Simulation summary

Compound & Space group & Method & Mixing energy relative to TaIr$_2$Co and MoIr$_2$Co in the Ama2 structure [meV per atom] \\
\hline
TaMoIr4Co2 & Pm & MACE-MPA-0 (machine-learned potential) & 6.595 \\